DFT results

| crystal | system | theory | remark | result |
|---|---|---|---|---|
| amorphous In-Ga-Zn-O (In:Ga:Zn = 1:2:1) | O atom (bonded to 3 Ga and 1 Zn at 1.92 to 2.06 Å), defect-free, quenched sample 1 | HSE06 on r2SCAN geometries | such values missed their lab check; a learned potential made the glass | ¹⁷O quadrupolar coupling constant C_Q 2.97 MHz |
| low-density a-InGaZnO4 model with ρ = 4.75 g·cm⁻³ | O atom (neighbours Ga at 1.88 Å (which has 4 O), In at 2.12 Å (5 O), In at 2.20 Å (5 O), In at 2.51 Å (5 O); 2.2 Å from the defect) at an O vacancy holding one H (charge +1; as H on metal; the missing O was bonded to 2 In and 1 Ga; nearest metals Ga at 1.8 Å, In at 2.3 Å, In at 2.4 Å, Ga at 3.3 Å and Zn at 3.4 Å) | HSE06 on r2SCAN geometries | such values missed their lab check; a learned potential made the glass | ¹⁷O quadrupolar coupling constant C_Q 2.98 MHz; electric field gradient asymmetry parameter 0.29 |
| amorphous In-Ga-Zn-O (In:Ga:Zn = 1:1:2) | O atom (bonded to 3 In; to 3 In and 1 Zn without the defect; 3.25 Å from the defect) at interstitial H (charge +1; as a hydroxyl; nearest metals Zn at 2.5 Å, Zn at 2.6 Å, In at 2.7 Å, In at 2.8 Å and Ga at 2.9 Å) | HSE06 on r2SCAN geometries | such values missed their lab check; a learned potential made the glass; includes a lasting rearrangement of the glass | ¹⁷O quadrupolar coupling constant C_Q 4.17 MHz |
| amorphous In-Ga-Zn-O (In:Ga:Zn = 2:1:2) | O atom (bonded to 1 In, 1 Ga and 1 Zn; 3.47 Å from the defect) at interstitial H (charge -1; as a hydroxyl; nearest metals Zn at 2.3 Å, Ga at 2.5 Å, Ga at 2.5 Å, Zn at 2.6 Å and Zn at 2.8 Å) | r2SCAN | such values missed their lab check; a learned potential made the glass; metals trap two of the electrons, and in HSE06 such forms are almost never as stable as charge +1 | ¹⁷O quadrupolar coupling constant C_Q 5.42 MHz; electric field gradient asymmetry parameter 0.76 |
| amorphous In-Ga-Zn-O (In:Ga:Zn = 1:1:4) | O atom (bonded to 1 In, 1 Ga and 2 Zn at 1.86 to 2.46 Å), defect-free, quenched sample 4 | HSE06 on r2SCAN geometries | such values missed their lab check; a learned potential made the glass | ¹⁷O quadrupolar coupling constant C_Q -3.12 MHz |
| amorphous In-Ga-Zn oxide (In:Ga:Zn = 2:1:1) | O atom (bonded to 3 In and 1 Zn; 3.66 Å from the defect) at an O vacancy holding one H (charge -1; as H on metal; the missing O was bonded to 2 In and 1 Ga; nearest metals Ga at 1.5 Å, In at 1.7 Å, In at 2.3 Å, Ga at 3.8 Å and In at 3.9 Å) | LAK on r2SCAN geometries | such values missed their lab check; a learned potential made the glass; metals trap two of the electrons, and in HSE06 such forms are almost never as stable as charge +1; the sign means little, as η is near 1 | ¹⁷O quadrupolar coupling constant C_Q -2.88 MHz |
| amorphous In-Zn oxide (In:Zn = 5:1) | O atom (bonded to 4 In; 3.42 Å from the defect) at an O vacancy (charge 0; the missing O was bonded to 3 In; nearest metals In at 1.9 Å, In at 2.5 Å, In at 2.5 Å, In at 3.1 Å and In at 3.3 Å) | HSE06 on r2SCAN geometries | such values missed their lab check; a learned potential made the glass; it may ionize in a larger cell | ¹⁷O quadrupolar coupling constant C_Q -2.45 MHz |
| amorphous indium-zinc oxide (1:1 In:Zn) | O atom (bonded to 1 In and 3 Zn at 1.93 to 2.22 Å), defect-free, quenched sample 3 | HSE06 on r2SCAN geometries | such values missed their lab check; a learned potential made the glass | ¹⁷O quadrupolar coupling constant C_Q -1.61 MHz |
| amorphous In-Ga-Zn-O (In:Ga:Zn = 2:1:3) | O atom (neighbours Zn at 1.94 Å (which has 4 O), In at 2.04 Å (5 O), In at 2.05 Å (5 O); 3.08 Å from the defect) at an O vacancy (charge 0; the missing O was bonded to 2 In and 1 Zn; nearest metals Zn at 1.7 Å, In at 1.9 Å, In at 2.1 Å, In at 3.3 Å and Zn at 3.5 Å) | LAK on r2SCAN geometries | such values missed their lab check; a learned potential made the glass; it may ionize in a larger cell | ¹⁷O quadrupolar coupling constant C_Q 4.89 MHz; electric field gradient asymmetry parameter 0.41 |
| amorphous In-Ga-Zn-O (In:Ga:Zn = 2:2:1) | O atom (bonded to 1 In and 2 Ga; 2.70 Å from the defect) at interstitial H (charge -1; as H on metal; nearest metals In at 1.7 Å, Ga at 2.5 Å, Ga at 2.6 Å, Zn at 3.2 Å and Ga at 3.3 Å) | r2SCAN | such values missed their lab check; a learned potential made the glass; usually not the lowest form at this charge; includes a lasting rearrangement of the glass | ¹⁷O quadrupolar coupling constant C_Q 5.73 MHz; electric field gradient asymmetry parameter 0.46 |
| amorphous In-Ga-Zn-O (In:Ga:Zn = 10:1:1) | O atom (bonded to 3 In; 3.04 Å from the defect) at an O vacancy holding two H (charge +2; as one H on metal and a hydroxyl; the missing O was bonded to 3 In and 1 Zn; nearest metals In at 1.9 Å, In at 2.3 Å, Zn at 2.6 Å, In at 2.8 Å and In at 3.4 Å) | LAK on r2SCAN geometries | such values missed their lab check; a learned potential made the glass | ¹⁷O quadrupolar coupling constant C_Q 3.40 MHz |
| amorphous In-Ga-Zn-O (In:Ga:Zn = 4:2:3) | O atom (bonded to 3 In; 2.57 Å from the defect) at interstitial H (charge -1; as a hydroxyl; nearest metals In at 2.3 Å, In at 2.5 Å, Zn at 2.5 Å, In at 2.6 Å and In at 2.8 Å) | LAK on r2SCAN geometries | such values missed their lab check; a learned potential made the glass; metals trap two of the electrons, and in HSE06 such forms are almost never as stable as charge +1 | ¹⁷O quadrupolar coupling constant C_Q 3.70 MHz |